Calculated properties

crystal  case  theory  remark  polycrystalline bulk modulus in the Hill approximation [GPa]  polycrystalline shear modulus in the Hill approximation [GPa]
Hf0.5Zr0.5O2 (polar orthorhombic Pca2₁) doped with Ho on 12.5% of the cation sublattice and charge-balanced by vacancies on 3.12% of O sites  stress-free, one quasi-random Hf14Zr14Ho4O62 cell  DFT-PBEsol  not checked against measurements  202  85
Hf0.5Zr0.5O2 in the tetragonal P42/nmc phase with 6.25% strontium and 12.5% tantalum substitution on the cation sublattice  stress-free, one quasi-random Hf13Zr13Ta4Sr2O64 cell  r2SCAN+rVV10  not checked against measurements; the tetragonal cell is distorted, and is tetragonal only on average  227  81